First-principles data

crystal & space group & functional & theoretical Vickers hardness (Hv, empirical model) [GPa] & longitudinal sound velocity vl (polycrystalline) [km/s] & polycrystalline transverse sound velocity [km/s] & Debye temperature derived from elastic moduli [K] & experiment \\
\hline
zinc-blende GaSb & F-43m & PBE & 4.318 & 3.956 & 2.323 & 246.7 & microindentation hardness = 4.48 GPa, longitudinal speed of sound = 4.26 km/s (298 K), transverse speed of sound = 2.52 km/s, Debye temperature = 265 K \\
SC16 GaAs & - & GFN1-xTB (tight binding) & 5.001 & 4.242 & 2.468 & 290.5 & GaAs (F-43m): longitudinal speed of sound = 5.2 km/s (293 K), transverse speed of sound = 3.35 km/s (single crystal, 300 K, piezoelectrically active shear mode); GaAs (cubic, F-43m): Knoop hardness = 750 kgf/mm² (298 K); GaAs (phase not stated): Debye temperature = 353 K (single crystal, 100 K, calorimetric) \\
InSb-I & - & PBEsol & 3.042 & 3.496 & 1.885 & 192.2 & microindentation hardness = 2.21 GPa (zinc blende, 20 g load, PMT-3 microhardness tester), longitudinal speed of sound = 3.59 km/s (293 K), transverse speed of sound = 1.91 km/s (293 K), Debye temperature = 203 K \\